Mo solutes at the symmetric Σ11 (113)[1-10] tilt boundary in fcc Ir, replacing Ir, 2.72 solute atoms per nm² | DFT (r2SCAN) (remark: the solute's site lies off the boundary plane) | minimum Mo–Ir separation: 2.64 Å | Bader partial charge on the Mo solute: 1.23 e | dilation normal to the GB plane relative to the clean GB: 0.01 Å